Task: estimate the PET-MAD-S 1.6 (machine-learned potential) result for Ta<sub>2</sub>Mg<sub>2</sub>O<sub>7</sub> (C2/m).
Answer: cell volume per atom 14 Å³/atom

Task: estimate the DFT-PBEsol result for Np<sub>2</sub>Te<sub>5</sub> (P4<sub>2</sub>/nmc) (ε_[110] = +0.5%, uniaxial) (remark: doubtful: the k-mesh, or the interpolation on it, may be too coarse).
Answer: maximum local spin moment 3.441 μB

Task: estimate the DFT-PBEsol result for PtNi<sub>5</sub>Ir<sub>4</sub> (Amm2).
Answer: cell volume per atom 12 Å³/atom

Task: estimate the hybrid DFT (HSE06) result for TiCs<sub>2</sub>Cl<sub>2</sub>Br<sub>4</sub> (I4/mmm).
Answer: calculated bandgap energy 2.7 eV

Q: What does DFT (LDA) give for PdCs<sub>2</sub>H<sub>6</sub> (Fm-3m)?
A: The G<sub>VRH</sub> is 5.42 GPa, the E<sub>VRH</sub> is 14.65 GPa, the elastic modulus C<sub>11</sub> is 23.28 GPa, the elastic modulus C<sub>12</sub> is 13.03 GPa and the elastic modulus C<sub>44</sub> is 5.63 GPa.

Task: estimate the PET-OMat-S (machine-learned potential) result for Ga<sub>3</sub>Co<sub>2</sub>Zr<sub>3</sub> (P-62m).
Answer: cell volume per atom 17 Å³/atom

Task: estimate the SevenNet-0 (machine-learned potential) result for SnZn<sub>3</sub>CdO<sub>6</sub> (R3m) ([1-100]–[0001] shear strain: +2.25%).
Answer: strain energy 0.649 meV atom⁻¹ and shearing stress 0.699 GPa

Q: What does hybrid DFT (HSE06) give for RbCsO<sub>8</sub>BrCl (R3m)?
A: The calculated E<sub>g</sub> (direct) is 5.858 eV and the median of the optical transition energies is 14.15 eV.

Q: What does hybrid DFT (HSE06) give for Mg<sub>4</sub>Sb<sub>2</sub>N (I4/mmm)?
A: The cell volume per atom is 19 Å³/atom.

Task: estimate the DFT-PBEsol result for Ta5CoRu5Pt (Imm2).
Answer: cell volume per atom 15 Å³/atom

Q: What does PET-OMat-S (machine-learned potential) give for SiCoGe (Pnma)?
A: The cell volume per atom is 14 Å³/atom.

Q: What does DFT-PBEsol give for Au<sub>2</sub>Ni<sub>6</sub>La<sub>4</sub>SiGe<sub>7</sub> (I-42m) ((001)-plane biaxial strain: +1%)?
A: The cell volume per atom is 18 Å³/atom.